formula & space group & case & functional & result & expt. \\
\hline
Ag (elemental silver) & - & (1 1 1) slab, 14.4-Å-thick slab & MEAM (force field) & surface energy 0.83 J/m2 & Ag (Fm-3m): mean surface energy 1.1 J/m² (solid-vapour, at the melting point) \\
Ga2AlAs3 & I-4m2 & (100) surface, 6.1 Å film & LDA & surface energy 0.90 J/m2 & - \\
GaAl$_{2}$N$_{2}$As & P2$_{1}$, No. 4 & (1 0 0) slab, 5.2-Å-thick slab & GGA-PBE & surface energy 0.70 J/m2 & - \\
CuSe$_{2}$ (copper diselenide) & Pa-3, No. 205 & (0 0 1) slab, 9.1-Å-thick slab & GGA-PBEsol & density of states within about 0.2 eV of the Fermi level 0.664 states/eV per atom & - \\
NaBi & P4/mmm, No. 123 & (1 1 0) slab, 7.2-Å-thick slab & r²SCAN & work function 3.80 eV & - \\
A-type yttrium(III) oxide & - & - & revTPSS & calculated band gap 4.27 eV & Y2O3 (Ia-3): band gap 5.6 eV (approximate) \\
ZnCd$_{3}$As$_{8}$ & C222, No. 21 & - & PET-OMat-S (machine-learned potential) & formation energy -0.06 eV/atom & - \\
Ta$_{2}$S$_{5}$ & C2/m, No. 12 & - & PBE+D3(BJ) & mean distance from S to its 2 nearest neighbours 2.422 Å & - \\